Computed values

When an In atom (neighbours O at 2.06, 2.10, 2.16, 2.28 and 2.29 Å; H at 1.95 Å; nearest metal Ga at 2.99 Å; 1.95 Å from the defect) at an O vacancy holding one H (charge +1; as H on metal; the missing O was bonded to 3 In and 1 Zn; nearest metals In at 2.1 Å, In at 2.1 Å, In at 2.5 Å, Zn at 2.7 Å and Ga at 3.1 Å) in amorphous InGaZnO4 (cooled at 3 K/ps) is calculated with LAK ΔSCF on r2SCAN geometries (remark: not checked against measurements; a learned potential made the glass; without the cell's charged background, about 0.2 eV higher per unit of positive charge), the In 3d core-level binding energy shift relative to the In average in the defect-free film is -0.31 eV.

We ran DD-r2SCAN on a C-for-O substitution in m-hafnium oxide (oxygen site having 4 hafnium neighbours, mean distance 2.20 Å, excess of spin-up over spin-down worth 1 μB at charge -1 and 0 μB at charge -2) (remark: one charge is never the lowest (negative U); such values missed their lab check) and found that its vertical photoluminescence energy for electron capture at charge -1 is 2.04 eV and its vertical electron photoionization energy of the defect in charge state -2 is 4.06 eV.

We ran GGA-PBEsol on NiAs-type PbPt (geometry optimized at the r²SCAN level) and found that its specific Sharvin conductance, (0001) plane is 0.618 ×10¹⁵ S/m², its specific Sharvin conductance, (10-10) plane is 0.816 ×10¹⁵ S/m², its specific Sharvin conductance, (11-20) plane is 0.812 ×10¹⁵ S/m² and its specific Sharvin conductance, (10-11) plane is 0.750 ×10¹⁵ S/m².

When SiCl(ads) on Cu(111) (supercell area of 0.9 nm²) is calculated with rev-vdW-DF2, the mean formation energy per adsorbate at 1.1 per nm², referenced to SiH4(g), HCl(g) and H2(g) is -1.03 eV, the mean formation energy per adsorbate at 3.3 per nm², referenced to SiH4(g), HCl(g) and H2(g) is -1.32 eV, the mean formation energy per adsorbate at 4.4 per nm², referenced to SiH4(g), HCl(g) and H2(g) is -1.32 eV, the mean formation energy per adsorbate at 5.5 per nm², referenced to SiH4(g), HCl(g) and H2(g) is -1.33 eV, the mean formation energy per adsorbate at 6.7 per nm², referenced to SiH4(g), HCl(g) and H2(g) is -1.29 eV and the mean formation energy per adsorbate at 10.0 per nm², referenced to SiH4(g), HCl(g) and H2(g) is -1.10 eV.

When H adatom on Ru(0001) already carrying 3.9 N atoms/nm² (supercell area of 1.02 nm²) is calculated with rev-vdW-DF2 (remark: the search may have missed a lower arrangement of the layer), the shortest H–Ru bond length between adsorbate and surface is 1.88 Å.

We ran r²SCAN on the [1-10] asymmetric tilt boundary Σ9(111)/(-1-15) of fcc Au and found that its closest Au-Au approach is 2.76 Å.

When the elementary step HCOOH* + * → HCOO* + H* on Co(0001) is calculated with rev-vdW-DF2 (remark: not checked against measurements), the reaction energy with each species adsorbed separately is -0.85 eV.

When the reaction Al* + 3 F* + CH4(g) → Al vacancy + AlF2(CH3)(g) + HF(g) at a top Al atom (originally bonded to 5 F) on 5-fold site of α-AlF3(01-12) (1.92 nm² supercell) is calculated with HSE06-D3(BJ)//r2SCAN+rVV10 (remark: r2SCAN+rVV10 missed its lab check on which materials etch), the overall reaction energy, normalized per atom removed is 6.86 eV.

We ran RPBE//rev-vdW-DF2 on TiBr2 adsorbed on Al-terminated γ-TiAl(110) (remark: the same calculation in rev-vdW-DF2 missed its lab check; may include the slab's own magnetism) and found that its reaction energy of formation from solid titanium, gaseous HBr and gaseous H2 is -3.40 eV.

When interstitial H near the interface of amorphous SiO2 on amorphous InGaZnO4 (model 2) (depth of 5.1 Å in amorphous InGaZnO4 from interface 2, 1 O neighbor(s) in charge state +1, 1 Ga neighbor(s) in charge state -1, EF = E_VBM of a-InGaZnO4, referenced to molecular H2) is calculated with HISS (remark: one site in one model; not checked against measurements), the defect formation energy in charge state +1 is -4.15 eV and the defect formation energy in charge state -1 is 4.66 eV.

We ran CCSD(T)//ωB97X-D3(BJ) on gaseous BCl2(OH) (name: dichloro(hydroxy)borane) (remark: not checked against measurements) and found that its IE_v is 11.87 eV and its adiabatic IP is 11.36 eV.

We ran rev-vdW-DF2 on solid W(C4H6F3O)4O (C4H6F3O has SMILES CC(C)([O-])C(F)(F)F) (crystal of discrete molecules packed in C2/c, 2 f.u. in the primitive cell) and found that its ρ is 2.043 g/cm3 and its length of the unique-axis lattice vector is 5.944 Å.

We ran PBEsol ΔSCF on r2SCAN+rVV10 geometries on an F atom (bonded to Ta of the surface; one of 3 alike) of reacted ClF3 (split into Cl (on Ta) and 3 × F (on Ta)) on adsorbate-free cubic-phase TaN(100) with structural distortion (θ = 0.65 nm⁻²) (remark: not checked against measurements; the thin slab distorts; the surface is metastable, as it has a lower form; the slab is probably too thin, so it may be 0.4 eV off; other products may be lower) and found that its ΔEB(F 1s) vs. the mean for inequivalent Cl-bound F in ClF3(g) after adding the work function Φ of the adsorbate-free surface is -5.45 eV.

We ran r²SCAN on a self-supporting film (orientation (111), thickness 1.07 nm) of nickel monoaluminide (Pm-3m, no. 221) (13 atomic planes, Al termination on each side, ordered H adsorption on the top surface at 7.1 atoms nm⁻²) (remark: this method missed its lab check on elements' work functions) and found that its electron work function W, mean of the top and bottom sides is 4.05 eV.

When the In-Au pair (In_Si–Au_Si) in diamond cubic silicon (overall spin moment 1 μB when the defect charge is +1, 2 μB when it is 0) is calculated with DD-r2SCAN (remark: the spin is unsure; such values missed their lab check), the reorganization energy in charge state +1, from the optimized geometry of charge state 0 is 0.05 eV, the Huang-Rhys parameter for charge state +1, from the relaxed geometry of charge state 0 is 3.6, the effective vibrational quantum ħΩ at charge +1 along the generalized coordinate Q between charge states +1 and 0 is 14 meV, the reorganization energy in charge state 0, from the optimized geometry of charge state +1 is 0.07 eV, the Huang-Rhys parameter for charge state 0, from the relaxed geometry of charge state +1 is 4.6 and the effective vibrational quantum ħΩ at charge 0 along the generalized coordinate Q between charge states +1 and 0 is 15 meV.

We ran PBE0-D3(BJ) on the gas-phase reaction Al(OiPr)3 + H2S → Al(OiPr)2(SH) + iPrOH (remark: not checked against measurements; the saddle lies below the separated products; the reactants first form a complex; the barrier from the reactants' complex may be much higher) and found that its enthalpy of activation, ΔH‡, at T = 298 K for a single step, with separated reactants as the zero of enthalpy is -38.0 kJ mol⁻¹ and its activation entropy ΔS‡ at 298 K and 1 bar, elementary step, referenced to the isolated reactants is -154 J/(mol K).

We ran RPBE//rev-vdW-DF2 on the reaction Al(C2H5)(Cp)* → Al(C2H5)* + (Cp)* on Al-terminated θ-CuAl2(001) (remark: a bond is so stretched that an adsorbate may be little more than its pieces; the saddle has no imaginary mode on a rigid slab; the top lies below the separated reactants or products) and found that its energy barrier for the surface reaction from the adsorbed initial state is -0.01 eV.

We ran ωB97M(2) with measured sublimation enthalpies on RhH(PF3)4(g) + 9/2 O3(g) = Rh(s) + 4 POF3(g) + 9/2 O2(g) + 1/2 H2O(g) (remark: the same calculation in ωB97M-V missed its lab check) and found that its heat of reaction at 298 K (ΔH) is -19.28 eV.

We ran r2SCAN+rVV10 on F at the coincidence interface between Rh(111) and bilayer graphene (area per solute 0.81 nm², commensurate at 13:16 surface cells, twist angle of 13.9°, in-plane strains of -1.6% and -1.6% in the graphene) (remark: not checked against measurements; an idealized interface, with no sites tried inside the graphene) and found that its minimum segregation energy over all sites, relative to a substitutional site in bulk Rh (negative if bound) is -3.22 eV.

We ran LAK on BIrPd (Fdd2, no. 43) (structure optimized with r2SCAN, axes chosen so that b > a > c) and found that its ⟨vF⟩ is 3.84 ×10⁵ m/s.

We ran rev-vdW-DF2//r2SCAN+rVV10 on the reaction [C4H9O3P]H* + MoO2Cl2 → [C4H9O3P]MoO2Cl* + HCl at a full inhibitor layer of butylphosphonic acid (bound by BuPO3H2 → PC4H10O3* + ½ H2; 5.9 per nm²), less one molecule per cell, on bare Mo(110) slab (surface cell area 1.54 nm²) (remark: not checked against measurements; the reference layer relaxed to a lower form) and found that its ΔEr for non-interacting reactants going to non-interacting products is 0.80 eV.

When the reaction [C6H4N3]* + Hf(NMe2)4 → NMe2* + [C6H4N3]Hf(NMe2)3 (Hf(NMe2)4 = tetrakis(dimethylamido)hafnium) at a full inhibitor layer of benzotriazole (bound by benzotriazole + NH2* → C6H4N3* + NH3; 3.4 per nm²) on a-Si3N4 slab terminated by NH2 (4.3 nm⁻²) and NH (4.3 nm⁻²) (cell footprint 1.16 nm², gas pressure set to 10 Pa) is calculated with transition-state theory on ωB97M-V//r2SCAN+rVV10 (remark: not checked against measurements; from a constrained structure, not a true saddle; its edge-sharing tetrahedra may be unusually reactive; one patch of a glass that a learned potential made; the slab has a lower form; with estimated vibrations), the activation energy of the reaction from the adsorbed state, from the local Arrhenius slope at 250 °C is 2.96 eV, the log10(k/s⁻¹) from the adsorbed state at 250 °C is -20.0 and the base-10 logarithm of the reactive sticking coefficient, 250 °C is -32.0.

We ran r²SCAN on cleavage fracture on (111) planes in niobium carbide (Fm-3m, no. 225) (cleaved between atomic layers 1.29 Å apart, one surface C-terminated and the other Nb-terminated) and found that its traction at a rigid opening displacement of 0.15 Å is 28.7 GPa, its traction at a rigid opening displacement of 0.3 Å is 48.3 GPa, its traction at a rigid opening displacement of 0.45 Å is 59.7 GPa, its traction at a rigid opening displacement of 0.6 Å is 64.8 GPa, its traction at a rigid opening displacement of 0.68 Å is 65.5 GPa and its traction at a rigid opening displacement of 0.8 Å is 64.3 GPa.

When the elementary step SiBr2I2* → SiBrI2* + Br* over the silicon-terminated (021) facet of C49-phase TiSi2 (axis convention a < c < b) is calculated with harmonic transition-state theory on RPBE//rev-vdW-DF2 (remark: the path may rise further; only an estimate, as no saddle converged), the log10 of the fraction of gas-phase collisions with the surface that lead to reaction at 300 °C is -9.7.